First-principles data

Nb adatom on a free-standing 1T-PtS$_{2}$ monolayer with a nearest-neighbour S divacancy across the layer, one vacancy in the top and one in the bottom face / HSE06+rVV10 on r2SCAN+rVV10 geometries (remark: not checked against measurements; may not be converged; the empty opening is metastable; a trap on the path costs more to leave) / through-sheet diffusion barrier from where the atom lands: 0.82 eV
one Sr atom on free-standing monolayer 1T-HfSe2 with two Se vacancies, one in each face and as close as they can be / rev-vdW-DF2 on r2SCAN+rVV10 geometries (remark: not checked against measurements; the empty opening is metastable) / through-sheet diffusion barrier from where the atom lands: 1.43 eV / penetration barrier through the sheet from the most stable site: 1.40 eV
one H atom on free-standing monolayer 1H-MoS2 with two S vacancies, one in each face and as close as they can be / HSE06-D3(BJ) on r2SCAN+rVV10 geometries (remark: r2SCAN+rVV10 missed the one such barrier measured; only between two bound sites, not for getting free; leaving the opening costs more; partly strain, at r2SCAN+rVV10's lattice constant) / permeation barrier across the sheet relative to the landing site: 0.35 eV
one Sb atom on suspended single-layer 1H-MoTe$_{2}$ containing one Mo vacancy / RPBE on r2SCAN+rVV10 geometries (remark: not checked against measurements; a trap on the path costs more to leave; leaving the opening costs more) / through-sheet diffusion barrier from where the atom lands: 1.08 eV
one Cd atom on a free-standing 1H-MoTe$_{2}$ monolayer with a top-bottom Te vacancy pair at the closest possible separation / rev-vdW-DF2 on r2SCAN+rVV10 geometries (remark: not checked against measurements; may not be converged; a trap on the path costs more to leave) / through-sheet diffusion barrier from where the atom lands: 0.80 eV
one Ir atom on free-standing monolayer h-BN with a four-atom hole (one N and its three neighbours) whose 6 rim atoms each carry one H / r2SCAN+rVV10 (remark: not checked against measurements) / through-sheet diffusion barrier from where the atom lands: 0.45 eV
one Br atom on free-standing graphene with a divacancy whose 4 rim atoms each carry one H / r2SCAN+rVV10 (remark: r2SCAN+rVV10 missed the one such barrier measured; the atom probably desorbs more easily than it passes) / permeation barrier across the sheet relative to the landing site: 4.47 eV
lone cobalt atom on a free-standing one-layer 1H-MoSe$_{2}$ membrane with a small pore of two neighbouring missing Se columns / rev-vdW-DF2 on r2SCAN+rVV10 geometries (remark: not checked against measurements; the path didn't fully converge; assumes that the spin changes freely; leaving the opening costs more) / through-sheet diffusion barrier from where the atom lands: 0.99 eV / penetration barrier through the sheet from the most stable site: 1.22 eV
one Nb adatom on free-standing monolayer 1H-MoS$_{2}$ with three vacant S columns around one ring / rev-vdW-DF2 on r2SCAN+rVV10 geometries (remark: not checked against measurements; leaving the opening costs more) / through-sheet diffusion barrier from where the atom lands: 2.18 eV
one Pt atom on unsupported monolayer 1H-MoS$_{2}$ with a 21.8° tilt boundary of pentagon-heptagon pairs, S-S bonded / RPBE on r2SCAN+rVV10 geometries (remark: not checked against measurements; a trap on the path costs more to leave; leaving the opening costs more) / through-sheet diffusion barrier from where the atom lands: 1.06 eV
one Sr atom on free-standing graphene with a divacancy whose 4 rim atoms are alternately substituted by N and O / HSE06+rVV10 on r2SCAN+rVV10 geometries (remark: not checked against measurements; leaving the opening costs more) / through-sheet diffusion barrier from where the atom lands: 2.10 eV
one Ga atom on a free-standing InSe monolayer missing one Se atom from its upper face / HSE06+rVV10 on r2SCAN+rVV10 geometries (remark: not checked against measurements; a trap on the path costs more to leave) / activation energy for passing through the sheet from above, starting from the landing site: 1.60 eV / penetration barrier from below, relative to the landing site: 1.61 eV
one Si guest atom on free-standing monolayer 1H-WSe$_{2}$ with a top-and-bottom pair of V_Se (closest possible) / r2SCAN+rVV10 (remark: r2SCAN+rVV10 missed the one such barrier measured; bonds of the sheet break open; only between two bound sites, not for getting free; leaving the opening costs more) / permeation barrier across the sheet relative to the landing site: 1.77 eV
Hf adatom on freestanding h-BN (monolayer) with a four-atom pore, made by removing one N and its three neighbours, with all 6 rim atoms replaced by O / rev-vdW-DF2 on r2SCAN+rVV10 geometries (remark: not checked against measurements; assumes that the spin changes freely) / through-sheet diffusion barrier from where the atom lands: 0.41 eV
Cr adatom on a free-standing 1H-MoS$_{2}$ monolayer with a single top-side S vacancy, biaxially stretched by 4% / r2SCAN+rVV10 (remark: not checked against measurements; the top is a crossing of two electronic states; assumes that the spin changes freely) / activation energy for passing through the sheet from above, starting from the landing site: 2.98 eV / penetration barrier from below, relative to the landing site: 2.20 eV
one Sr atom on free-standing monolayer 1T-HfS2 with two S vacancies, one in each face and as close as they can be / RPBE on r2SCAN+rVV10 geometries (remark: not checked against measurements; assumes that the spin changes freely) / through-sheet diffusion barrier from where the atom lands: 1.91 eV
one rhenium atom on an unsupported 1T-phase ZrS$_{2}$ monolayer with one sulfur vacancy on the upper side / r2SCAN+rVV10 (remark: not checked against measurements; a trap on the path costs more to leave) / activation energy for passing through the sheet from above, starting from the landing site: 1.30 eV / penetration barrier from below, relative to the landing site: 2.16 eV
V adatom on freestanding 1T-PtSe$_{2}$ (monolayer) with an isolated Pt vacancy / HSE06+rVV10 on r2SCAN+rVV10 geometries (remark: not checked against measurements; the top is a crossing of two electronic states; a trap on the path costs more to leave; from below, a trap on the path costs more to leave; assumes that the spin changes freely; leaving the opening costs more) / activation energy for passing through the sheet from above, starting from the landing site: 0.22 eV / penetration barrier from below, relative to the landing site: 1.67 eV
single Sr atom adsorbed on a free-standing 1H-MoS$_{2}$ monolayer containing one substitutional Re at one Mo site / RPBE on r2SCAN+rVV10 geometries (remark: not checked against measurements) / through-sheet diffusion barrier from where the atom lands: 7.85 eV
Na adatom on a free-standing 1H-MoS$_{2}$ monolayer with a single top-side S vacancy, biaxially stretched by 6% / rev-vdW-DF2 on r2SCAN+rVV10 geometries (remark: not checked against measurements) / activation energy for passing through the sheet from above, starting from the landing site: 3.64 eV / penetration barrier from below, relative to the landing site: 3.50 eV
single Cr atom on suspended pristine single-layer 1H-WSe$_{2}$, 6% biaxial tension applied / HSE06+rVV10 on r2SCAN+rVV10 geometries (remark: not checked against measurements; the top is a crossing of two electronic states; a trap on the path costs more to leave) / through-sheet diffusion barrier from where the atom lands: 1.08 eV
one V atom on a free-standing GaS monolayer missing one S atom from its upper face / r2SCAN+rVV10 (remark: not checked against measurements; a trap on the path costs more to leave; from below, a trap on the path costs more to leave) / activation energy for passing through the sheet from above, starting from the landing site: 1.77 eV / penetration barrier from below, relative to the landing site: 1.00 eV
one scandium atom on an unsupported, defect-free monolayer of 1T-HfS$_{2}$ / r2SCAN+rVV10 (remark: not checked against measurements; assumes that the spin changes freely) / through-sheet diffusion barrier from where the atom lands: 3.37 eV
one vanadium atom on an unsupported 1T-phase HfSe$_{2}$ monolayer with one selenium vacancy on the upper side / RPBE on r2SCAN+rVV10 geometries (remark: not checked against measurements; may not be converged) / activation energy for passing through the sheet from above, starting from the landing site: 1.48 eV / penetration barrier from below, relative to the landing site: 1.90 eV
single Zn atom on freestanding monolayer 1H-MoS$_{2}$ with a top-and-bottom S pair both substituted by O / HSE06+rVV10 on r2SCAN+rVV10 geometries (remark: not checked against measurements) / through-sheet diffusion barrier from where the atom lands: 4.44 eV
lone molybdenum atom on a free-standing one-layer 1H-MoS$_{2}$ membrane with a small pore of two neighbouring missing S columns / rev-vdW-DF2 on r2SCAN+rVV10 geometries (remark: not checked against measurements; a trap on the path costs more to leave; leaving the opening costs more) / through-sheet diffusion barrier from where the atom lands: 1.52 eV
one O atom on free-standing monolayer h-BN with a four-atom hole (one N and its three neighbours) / rev-vdW-DF2 on r2SCAN+rVV10 geometries (remark: r2SCAN+rVV10 missed the one such barrier measured; bonds of the sheet break open; only between two bound sites, not for getting free; leaving the opening costs more; partly strain, at r2SCAN+rVV10's lattice constant) / permeation barrier across the sheet relative to the landing site: 0.07 eV
one N atom on suspended monolayer hexagonal BN with a single B vacancy, its 3 rim atoms substituted with O / rev-vdW-DF2 on r2SCAN+rVV10 geometries (remark: r2SCAN+rVV10 missed the one such barrier measured; a trap on the path costs more to leave; the highest hop lies on one face, not in the crossing; the atom probably desorbs more easily than it passes; the top is a crossing of two spin states, not a saddle; changing places with one of the sheet's atoms may be far easier; partly strain, at r2SCAN+rVV10's lattice constant) / permeation barrier across the sheet relative to the landing site: 0.66 eV
one Sn atom on free-standing monolayer 1H-WSe2 with two neighbouring empty Se columns / RPBE on r2SCAN+rVV10 geometries (remark: not checked against measurements; leaving the opening costs more) / through-sheet diffusion barrier from where the atom lands: 1.80 eV / penetration barrier through the sheet from the most stable site: 1.87 eV
isolated H atom on unsupported graphene containing an SW(55-77) defect / r2SCAN+rVV10 (remark: r2SCAN+rVV10 missed the one such barrier measured; bonds of the sheet break open; the atom probably desorbs more easily than it passes) / permeation barrier across the sheet relative to the landing site: 2.90 eV
one Re atom on suspended single-layer 1H-MoTe$_{2}$ containing one Mo vacancy / rev-vdW-DF2 on r2SCAN+rVV10 geometries (remark: not checked against measurements; a trap on the path costs more to leave; leaving the opening costs more) / through-sheet diffusion barrier from where the atom lands: 0.41 eV
one Zr atom on free-standing graphene with a 555-777 divacancy / HSE06+rVV10 on r2SCAN+rVV10 geometries (remark: not checked against measurements; a trap on the path costs more to leave; assumes that the spin changes freely) / through-sheet diffusion barrier from where the atom lands: 4.50 eV